Task: estimate the PBEsol+DMFT result for BaTiBi<sub>3</sub> (space group #194).
Answer: calculated band gap 0.0 eV

Task: estimate the HISS result for Fe2CoNi (space group R3m).
Answer: calculated band gap 0.0 eV

Task: estimate the DFT-PBEsol result for the (11-20) Zr<sub>2</sub>S surface (space group #164) (7.0 Å thick film).
Answer: calculated band gap 0.0 eV

Task: estimate the MGGAC result for Ta2NbVS10 (space group Pm).
Answer: calculated band gap 1.1 eV

Q: What does DFT-HSE06 give for the (010) AgCu<sub>6</sub> surface (space group #71) (7.0 Å thick film)?
A: The calculated band gap is 0.0 eV.

Task: estimate the DFT-HSE06 result for the (100) AgAl<sub>3</sub> surface (space group #129) (12.9 Å thick film).
Answer: calculated band gap 0.0 eV

Task: estimate the DFT (LDA) result for Ac<sub>4</sub>O<sub>4</sub>BrCl<sub>3</sub> (space group #107).
Answer: calculated band gap 4.2 eV

Task: estimate the DFT-HSE06 result for the (10-10) Zr<sub>3</sub>RhGa<sub>5</sub> surface (space group #189) (5.7 Å thick film).
Answer: calculated band gap 0.0 eV

Task: estimate the DFT-HSE06 result for the (010) Pt<sub>5</sub>Cu<sub>7</sub> surface (space group #12) (12.1 Å thick film).
Answer: calculated band gap 0.0 eV

Task: estimate the DFT-PBEsol result for NbW<sub>2</sub> (space group #164).
Answer: calculated band gap 0.0 eV

Q: What does DFT-HSE06 give for chalcopyrite CuBSe<sub>2</sub>?
A: The calculated band gap is 2.4 eV.

Q: What does HISS give for the (010) surface of In2Ga3AsSb4 (space group Imm2) (6.6 Å film)?
A: The calculated band gap is 0.5 eV.

Task: estimate the r²SCAN+rVV10 result for YNi<sub>2</sub>Sb<sub>2</sub> (space group #129).
Answer: calculated band gap 0.0 eV

Task: estimate the DFT (LDA) result for the (111) surface of TiRh3 (space group Pm-3m) (13.2 Å film).
Answer: calculated band gap 0.0 eV
In the lab, bulk TiRh3 (Pm-3m) shows a band gap of 0 eV (a metal, no gap).

Task: estimate the r²SCAN+SOC result for Ag<sub>3</sub>Al (space group #187).
Answer: calculated band gap 0.0 eV

Task: estimate the r²SCAN+D3(BJ) result for the (010) MgHg<sub>2</sub>Te<sub>3</sub> surface (space group #9) (13.7 Å thick film).
Answer: calculated band gap 1.2 eV

Q: What does r²SCAN+D3(BJ) give for the (001) Sr<sub>2</sub>Ga<sub>3</sub> surface (space group #63) (6.5 Å thick film)?
A: The calculated band gap is 0.0 eV.

Q: What does r²SCAN+D4 give for Na<sub>2</sub>HOBr (space group #11)?
A: The calculated band gap is 4.3 eV.

Task: estimate the DFT-r2SCAN result for the (100) CeCoGe surface (space group #129) (4.1 Å thick film).
Answer: calculated band gap 0.0 eV

Q: What does DFT-PBEsol give for BaTl<sub>2</sub>Mo<sub>2</sub>O<sub>8</sub> (space group #166)?
A: The calculated band gap is 3.5 eV.

Task: estimate the HSE06+D3 result for AgInP<sub>2</sub>Se<sub>6</sub> (space group #163).
Answer: calculated band gap 1.6 eV

Q: What does DFT-HSE06 give for Mg2YNi (space group Cmcm)?
A: The calculated band gap is 0.0 eV.

Task: estimate the DFT (LDA) result for LaPt<sub>2</sub>ZnSi (space group #129).
Answer: calculated band gap 0.0 eV

Task: estimate the DFT-r2SCAN result for LaPtGe<sub>3</sub> (space group #42).
Answer: calculated band gap 0.0 eV